Calculated properties

crystal & case & theory & remark & result \\
\hline
bond cleavage in cyclo[C(CCH)CCHCHCHCH]* yielding cyclo[CCCHCHCHCH]* and CHC* on the Ru(10-15) slab & - & harmonic transition-state theory on rev-vdW-DF2 & this method missed its lab check on barriers & log10 of the forward rate constant in s⁻¹ at 200 °C -0.2; log10 of the forward rate constant in s⁻¹ at 300 °C 2.2; log10 of the forward rate constant in s⁻¹ at 400 °C 3.9; base-10 logarithm of the per-site reverse rate constant in s⁻¹ at 300 °C and unit coverages 0.7 \\
CH$_3$CHCH$_2$* → CH$_3$CCH$_2$* + H* on Al/Rh-terminated RhAl(110) & - & harmonic transition-state theory on optB88-vdW//rev-vdW-DF2 & the same calculation in rev-vdW-DF2 missed its lab check on barriers & log10 of the forward rate constant in s⁻¹ at 200 °C 3.9; log10 of the forward rate constant in s⁻¹ at 300 °C 5.4; log10 of the forward rate constant in s⁻¹ at 400 °C 6.5; base-10 logarithm of the per-site reverse rate constant in s⁻¹ at 300 °C and unit coverages 8.8; log10 of the reactive sticking probability at 300 °C -3.6 \\
NH$_2$* + O* → NH* + OH* over the Ni-terminated δ-Ni$_2$Si (100) surface (cell axes b < a < c) & - & harmonic transition-state theory on optB88-vdW//rev-vdW-DF2 & the same calculation in rev-vdW-DF2 missed its lab check on barriers; a lower minimum lies just before the saddle & log₁₀(k$_1$/s⁻¹), forward step, per site with θ = 1 for each adsorbed reactant, T = 200 °C 5.2; log₁₀(k$_1$/s⁻¹), forward step, per site with θ = 1 for each adsorbed reactant, T = 300 °C 6.7; log₁₀(k$_1$/s⁻¹), forward step, per site with θ = 1 for each adsorbed reactant, T = 400 °C 7.8 \\
elementary step MoBr$_4$* + * → MoBr$_3$* + Br* on Mo$_3$Si(110) with Si termination & - & harmonic transition-state theory on RPBE//rev-vdW-DF2 & it probably has a faster way to split & log10 of the forward rate constant in s⁻¹ at 200 °C 9.5; log10 of the forward rate constant in s⁻¹ at 300 °C 10.0; log10 of the forward rate constant in s⁻¹ at 400 °C 10.4; base-10 logarithm of the per-site reverse rate constant in s⁻¹ at 300 °C and unit coverages 4.9; log10 of the reactive sticking probability at 300 °C 0.0 \\
reaction Mo(N(CH3)2)* + O* → Mo(CH3NCH2)* + OH* on Mo(321) & - & harmonic transition-state theory on r2SCAN+rVV10//rev-vdW-DF2 & the same calculation in rev-vdW-DF2 missed its lab check on barriers & log₁₀(k$_1$/s⁻¹), forward step, per site with θ = 1 for each adsorbed reactant, T = 200 °C -0.7; log₁₀(k$_1$/s⁻¹), forward step, per site with θ = 1 for each adsorbed reactant, T = 300 °C 1.5; log₁₀(k$_1$/s⁻¹), forward step, per site with θ = 1 for each adsorbed reactant, T = 400 °C 3.1; base-10 logarithm of the per-site reverse rate constant in s⁻¹ at 300 °C and unit coverages 1.3 \\
reaction C2H4* → 2 CH2* on Si-terminated MnP-type RhSi(011) (axes b < a < c) & - & harmonic transition-state theory on optB88-vdW//rev-vdW-DF2 & the same calculation in rev-vdW-DF2 missed its lab check on barriers & log10 of the forward rate constant in s⁻¹ at 200 °C -5.1; log10 of the forward rate constant in s⁻¹ at 300 °C -1.9; log10 of the forward rate constant in s⁻¹ at 400 °C 0.4; base-10 logarithm of the per-site reverse rate constant in s⁻¹ at 300 °C and unit coverages 2.6; log10 of the reactive sticking probability at 300 °C -10.0 \\
ALD surface step TiF$_4$* + H* → TiF$_3$* + HF* on the Al-terminated γ-TiAl(110) slab & - & harmonic transition-state theory on r2SCAN+rVV10//rev-vdW-DF2 & the same calculation in rev-vdW-DF2 missed its lab check on barriers; the slab's lower magnetic state isn't used & log₁₀(k$_1$/s⁻¹), forward step, per site with θ = 1 for each adsorbed reactant, T = 200 °C -16.3; log₁₀(k$_1$/s⁻¹), forward step, per site with θ = 1 for each adsorbed reactant, T = 300 °C -11.0; log₁₀(k$_1$/s⁻¹), forward step, per site with θ = 1 for each adsorbed reactant, T = 400 °C -7.3 \\
the reaction AlH(CH3)2Cl* → AlH(CH3)Cl* + CH3* on Al-terminated θ-CuAl2(001) & - & harmonic transition-state theory on optB88-vdW//rev-vdW-DF2 & the same calculation in rev-vdW-DF2 missed its lab check on barriers; an adsorbate has partly split & log10 of the forward rate constant in s⁻¹ at 200 °C 6.5; log10 of the forward rate constant in s⁻¹ at 300 °C 7.4; log10 of the forward rate constant in s⁻¹ at 400 °C 8.0 \\
the reaction WCp2* → W(cyclo[CCHCHCHCH])(Cp)* + H* on W(110) & - & harmonic transition-state theory on r2SCAN+rVV10//rev-vdW-DF2 & the same calculation in rev-vdW-DF2 missed its lab check on barriers & log10 of the forward rate constant in s⁻¹ at 200 °C 10.6; log10 of the forward rate constant in s⁻¹ at 300 °C 11.0; log10 of the forward rate constant in s⁻¹ at 400 °C 11.3; base-10 logarithm of the per-site reverse rate constant in s⁻¹ at 300 °C and unit coverages 3.3 \\
reaction Ti(CH3CH(CH3)O)2(NH)* → Ti(CH3CH(CH3)O)2N* + H* on N/Ti-terminated TiN(100) & - & harmonic transition-state theory on optB88-vdW//rev-vdW-DF2 & the same calculation in rev-vdW-DF2 missed its lab check on barriers & log10 of the forward rate constant in s⁻¹ at 200 °C -0.4; log10 of the forward rate constant in s⁻¹ at 300 °C 1.7; log10 of the forward rate constant in s⁻¹ at 400 °C 3.3; base-10 logarithm of the per-site reverse rate constant in s⁻¹ at 300 °C and unit coverages 7.0 \\
the reaction Al(EtCp)Cl2* → AlCl2* + (EtCp)* on Al/Co-terminated CoAl(110) & - & harmonic transition-state theory on optB88-vdW//rev-vdW-DF2 & the same calculation in rev-vdW-DF2 missed its lab check on barriers; the program warned about an electronic state & log10 of the forward rate constant in s⁻¹ at 200 °C 7.6; log10 of the forward rate constant in s⁻¹ at 300 °C 8.6; log10 of the forward rate constant in s⁻¹ at 400 °C 9.4; base-10 logarithm of the per-site reverse rate constant in s⁻¹ at 300 °C and unit coverages 9.0; log10 of the reactive sticking probability at 300 °C 0.0 \\
reaction Mo((CH3)3CN)(NH)* → Mo((CH3)3CNH)N* on Mo/N-terminated β-Mo2N(001) & - & harmonic transition-state theory on r2SCAN+rVV10//rev-vdW-DF2 & the same calculation in rev-vdW-DF2 missed its lab check on barriers; the program warned about an electronic state & log10 of the forward rate constant in s⁻¹ at 200 °C -16.0; log10 of the forward rate constant in s⁻¹ at 300 °C -10.9; log10 of the forward rate constant in s⁻¹ at 400 °C -7.4 \\
reaction Co(acac)3* → Co(CH3C(O)CHC(CH2)O)(acac)2* + H* on Si-terminated CoSi2(111) & acac: acetylacetonate & harmonic transition-state theory on optB88-vdW//rev-vdW-DF2 & the same calculation in rev-vdW-DF2 missed its lab check on barriers & log10 of the forward rate constant in s⁻¹ at 200 °C 3.3; log10 of the forward rate constant in s⁻¹ at 300 °C 5.0; log10 of the forward rate constant in s⁻¹ at 400 °C 6.2; base-10 logarithm of the per-site reverse rate constant in s⁻¹ at 300 °C and unit coverages -4.0; log10 of the reactive sticking probability at 300 °C -6.8 \\
the reaction cyclo[CH2CHCHCHCHCHCHCH]* + O* → cyclo[CCHCH2CHCHCHCHCH]* + OH* on Cu(111) & - & harmonic transition-state theory on r2SCAN+rVV10//rev-vdW-DF2 & the same calculation in rev-vdW-DF2 missed its lab check on barriers & log₁₀(k$_1$/s⁻¹), forward step, per site with θ = 1 for each adsorbed reactant, T = 200 °C 3.4; log₁₀(k$_1$/s⁻¹), forward step, per site with θ = 1 for each adsorbed reactant, T = 300 °C 5.1; log₁₀(k$_1$/s⁻¹), forward step, per site with θ = 1 for each adsorbed reactant, T = 400 °C 6.3; base-10 logarithm of the per-site reverse rate constant in s⁻¹ at 300 °C and unit coverages 6.2 \\
CH$_3$CH(CH$_3$)OH* → CH$_3$CH(CH$_2$)OH* + H* on Ir(111) & - & harmonic transition-state theory on rev-vdW-DF2 & this method missed its lab check on barriers & log10 of the forward rate constant in s⁻¹ at 200 °C 6.1; log10 of the forward rate constant in s⁻¹ at 300 °C 7.2; log10 of the forward rate constant in s⁻¹ at 400 °C 7.9; base-10 logarithm of the per-site reverse rate constant in s⁻¹ at 300 °C and unit coverages 5.5; log10 of the reactive sticking probability at 300 °C -2.4 \\
reaction cyclo[CCCHCHCH]* → CCHCHCHC* on Mo/Si-terminated tetragonal MoSi2(110) & - & harmonic transition-state theory on optB88-vdW//rev-vdW-DF2 & the same calculation in rev-vdW-DF2 missed its lab check on barriers; a much lower path may exist & log10 of the forward rate constant in s⁻¹ at 200 °C -4.3; log10 of the forward rate constant in s⁻¹ at 300 °C -0.9; log10 of the forward rate constant in s⁻¹ at 400 °C 1.4; log10 k$_r$ (s⁻¹) for the reverse reaction at 300 °C 1.3 \\
TiBr$_4$* + H* reaction yielding TiBr$_3$* + HBr* on the Si-terminated (021) face of TiSi$_2$ in the C49 structure (axis convention a < c < b) & - & harmonic transition-state theory on optB88-vdW//rev-vdW-DF2 & the same calculation in rev-vdW-DF2 missed its lab check on barriers; probably too high; only an estimate, as no saddle converged & log₁₀(k$_1$/s⁻¹), forward step, per site with θ = 1 for each adsorbed reactant, T = 200 °C 6.4; log₁₀(k$_1$/s⁻¹), forward step, per site with θ = 1 for each adsorbed reactant, T = 300 °C 7.9; log₁₀(k$_1$/s⁻¹), forward step, per site with θ = 1 for each adsorbed reactant, T = 400 °C 8.9 \\
elementary step SiF$_2$I$_2$* → SiF$_2$I* + I* on the Si-terminated (011) surface of PtSi (axes b < a < c) & - & harmonic transition-state theory on rev-vdW-DF2 & this method missed its lab check on barriers; the barrier may be too low, as DFT didn't follow the whole path & log10 of the forward rate constant in s⁻¹ at 200 °C 11.1; log10 of the forward rate constant in s⁻¹ at 300 °C 11.5; log10 of the forward rate constant in s⁻¹ at 400 °C 11.8; base-10 logarithm of the per-site reverse rate constant in s⁻¹ at 300 °C and unit coverages -1.8; log10 of the reactive sticking probability at 300 °C -1.8 \\
CH$_2$CCHC* → CHCCHC* + H* on Al/Ir-terminated IrAl(110) & - & harmonic transition-state theory on rev-vdW-DF2 & this method missed its lab check on barriers & log10 of the forward rate constant in s⁻¹ at 200 °C 7.2; log10 of the forward rate constant in s⁻¹ at 300 °C 8.3; log10 of the forward rate constant in s⁻¹ at 400 °C 9.1; base-10 logarithm of the per-site reverse rate constant in s⁻¹ at 300 °C and unit coverages 4.6 \\
the reaction BBB* → B2* + B* on Ni/Si-terminated NiSi(111) & - & harmonic transition-state theory on optB88-vdW//rev-vdW-DF2 & the same calculation in rev-vdW-DF2 missed its lab check on barriers; the surface itself rearranges; the saddle has no imaginary mode on a rigid slab; the barrier may be too low, as DFT didn't follow the whole path & log10 of the forward rate constant in s⁻¹ at 200 °C 4.4; log10 of the forward rate constant in s⁻¹ at 300 °C 5.9; log10 of the forward rate constant in s⁻¹ at 400 °C 7.0 \\
the reaction SiCl3* → SiCl2* + Cl* on Rh(111) & - & harmonic transition-state theory on optB88-vdW//rev-vdW-DF2 & the same calculation in rev-vdW-DF2 missed its lab check on barriers & log10 of the forward rate constant in s⁻¹ at 200 °C 11.0; log10 of the forward rate constant in s⁻¹ at 300 °C 11.2; log10 of the forward rate constant in s⁻¹ at 400 °C 11.4; base-10 logarithm of the per-site reverse rate constant in s⁻¹ at 300 °C and unit coverages 5.6 \\
surface decomposition of SiHCl* to SiH* + Cl* on the Si termination of tetragonal-phase WSi$_2$(112) & - & harmonic transition-state theory on r2SCAN+rVV10//rev-vdW-DF2 & the same calculation in rev-vdW-DF2 missed its lab check on barriers & log10 of the forward rate constant in s⁻¹ at 200 °C 9.3; log10 of the forward rate constant in s⁻¹ at 300 °C 9.8; log10 of the forward rate constant in s⁻¹ at 400 °C 10.2 \\
reaction Ru(acac)2(CO)2* + H* → Ru(acac)(CO)2* + Hacac* on Al-terminated RuAl(100) & Hacac: acetylacetone (enol), acac: acetylacetonate & harmonic transition-state theory on optB88-vdW//rev-vdW-DF2 & the same calculation in rev-vdW-DF2 missed its lab check on barriers; the barrier may be too low, as DFT didn't follow the whole path; the barrier may be far too high, as the path may not begin at the reactant's lowest pose; only an estimate, as no saddle converged & log₁₀(k$_1$/s⁻¹), forward step, per site with θ = 1 for each adsorbed reactant, T = 200 °C 2.3; log₁₀(k$_1$/s⁻¹), forward step, per site with θ = 1 for each adsorbed reactant, T = 300 °C 4.7; log₁₀(k$_1$/s⁻¹), forward step, per site with θ = 1 for each adsorbed reactant, T = 400 °C 6.4; base-10 logarithm of the per-site reverse rate constant in s⁻¹ at 300 °C and unit coverages -11.9 \\
reaction Sc(CH3CH(CH2)CH3)Cp2* + H* → ScCp2* + CH3CH(CH3)CH3* on Al/Sc-terminated Al3Sc(111) & - & harmonic transition-state theory on optB88-vdW//rev-vdW-DF2 & the same calculation in rev-vdW-DF2 missed its lab check on barriers; a pose with a barely broken bond is lower & log₁₀(k$_1$/s⁻¹), forward step, per site with θ = 1 for each adsorbed reactant, T = 200 °C 3.8; log₁₀(k$_1$/s⁻¹), forward step, per site with θ = 1 for each adsorbed reactant, T = 300 °C 5.5; log₁₀(k$_1$/s⁻¹), forward step, per site with θ = 1 for each adsorbed reactant, T = 400 °C 6.7 \\